DFT results

At the r²SCAN level, Ag2Na4I5Cl in C2/m shows a volume of 30.4 Å³/atom.